We ran r2SCAN meta-GGA on Ir-193 Moessbauer spectrometry of intermetallic Ti4RuIr3 (Fmmm, No. 69) and found that its mean isomer shift δ with respect to metallic iridium is 1.44 mm/s.
When the 193Ir Mössbauer spectrum of V3WIr4 (Cmmm) is calculated with r2SCAN meta-GGA, the mean isomer shift δ with respect to metallic iridium is 1.18 mm/s.
When Ir-193 Moessbauer spectrometry of intermetallic YSc2Ir9 (R-3m, No. 166) is calculated with r2SCAN meta-GGA, the mean isomer shift δ with respect to metallic iridium is 0.93 mm/s.
When Ir-193 Moessbauer spectrometry of intermetallic Fe2Co3Ir4 (C2/m, No. 12) is calculated with r2SCAN meta-GGA, the mean isomer shift δ with respect to metallic iridium is 0.59 mm/s.
We ran r2SCAN meta-GGA on Ir-193 Moessbauer spectrometry of intermetallic Y2Ir3CuAl4 (P-4m2, No. 115) and found that its mean isomer shift δ with respect to metallic iridium is 1.49 mm/s.
When the 193Ir Mössbauer spectrum of LaIrIn (P-62m) is calculated with r2SCAN meta-GGA, the mean isomer shift δ with respect to metallic iridium is 1.17 mm/s.
When Ir-193 Moessbauer spectrometry of intermetallic W2Ru3Ir3 (Pm, No. 6) is calculated with r2SCAN meta-GGA, the mean isomer shift δ with respect to metallic iridium is 0.93 mm/s.
We ran r2SCAN meta-GGA on the 193Ir Mössbauer spectrum of NbRhIr4 (Cmmm) and found that its mean isomer shift δ with respect to metallic iridium is 0.43 mm/s.